When NaIBr3 in P-1 is calculated with TM (remark: doubtful: it includes the strain energy of another functional's geometry), the formation energy is -0.9 eV per atom.